Task: estimate the r2SCAN+rVV10 result for a surface Ti atom (bonded to 3 O, and to 2 O of the adsorbate; 0.9 Å above the adsorbate-free surface's top heavy atom; one of 2 alike) beside intact adsorbed RuO4 on TiN(111), with a full layer of O in the places of the next N, and H on one O in three (coverage 1.08 per nm²) (remark: an idealized termination; partly dissociated, with a bond stretched by over 18%; a bond of the surface opens).
Answer: shortest Ti–O bond length 1.88 Å, d_max(Ti–O) 2.19 Å, min. Ti-O bond length (O in adsorbate) 1.77 Å and d_max(Ti–O) to the adsorbate 1.97 Å